Simulation summary

crystal	symmetry	case	method	V/N [Å3/atom]
monoclinic Nb2TaMo6	C2/m, no. 12	ε_[100] = -1.5%, uniaxial	PET-OMat-S (machine-learned potential)	16
orthorhombic Ta4Pd	Fmmm, no. 69	-	r2SCAN	17